DFT results

Crystal	Symmetry	System	Method	Remark	Highest phonon wavenumber at q = 0 (without LO–TO splitting) [cm^-1]
NaRb2TlCl6	R-3	-	HISS	without LO-TO splitting	282
ordered Zn0.4Cd0.6S0.2Se0.8	Imm2	+0.75% (001) biaxial strain	HSE06	without LO-TO splitting	281
Na3InI2Cl4	P-1	+3% biaxial strain parallel to (001), zero out-of-plane strain	PBEsol	without LO-TO splitting	215
magnesium peroxide	Pa-3	-1.5% (001) biaxial strain	HSE06	without LO-TO splitting	993
ordered Mg0.2Cd0.4Zn0.4Se	Imm2	-	r²SCAN	without LO-TO splitting	321
L12 TiCo3	-	-1.2% (110) biaxial strain	r²SCAN	doubtful; without LO-TO splitting	314
ZrNi2Si2	I4/mmm	-	LDA	without LO-TO splitting	511
TiAl3-type VPt3	-	+1.5% [110] uniaxial strain	HSEsol	without LO-TO splitting	213
MgTlF3	Pm-3m	at 8 GPa	r²SCAN	without LO-TO splitting	481
Rb2SF4Br2	I4/mmm	in the Rb2SeF4Br2 lattice	PBEsol	without LO-TO splitting	473
BeZn3SeTeS2	Pmm2	-	PET-OMat-S (machine-learned potential)	without LO-TO splitting	483
ordered InSbS1.5Te1.5	R-3m	in the Bi2Sb2S3Te3 lattice	rVV10	without LO-TO splitting	204
CaLa2Hg3	P4/mmm	-	PET-OMAD-S (machine-learned potential)	without LO-TO splitting	156
VCr2	I4/mmm	-	PBEsol	without LO-TO splitting	359
WFe3Si2	P4/mmm	+1.5% uniaxial strain along [100]	r²SCAN	without LO-TO splitting	469
YZnNiGe2	I-4m2	-	SevenNet-0 (machine-learned potential)	without LO-TO splitting	218
AuCu I	-	-1% [100] uniaxial strain	PET-OMAD-S (machine-learned potential)	without LO-TO splitting	198
ordered Cd0.2Zn0.8Se0.4Te0.6	R3m	in the CdZn4S2Te3 lattice	r²SCAN	without LO-TO splitting	244
V6CoPd	Pm-3	-	SevenNet-0 (machine-learned potential)	without LO-TO splitting	235
Ga2TeS	P-3m1	-	r²SCAN+D3(BJ)	without LO-TO splitting	313
ordered Mg0.5Zn0.5Se	Pmma	-	PBEsol	without LO-TO splitting	321
LaAg3Zn	Cm	-	PET-OMat-S (machine-learned potential)	without LO-TO splitting	198
NbV3Ni8	Immm	-0.5% (001) biaxial strain	CHGNet 0.3.0 (machine-learned potential)	without LO-TO splitting	245
BiAlPAs	P-4m2	in the TlAlPAs lattice	PET-MAD-S 1.6 (machine-learned potential)	without LO-TO splitting	435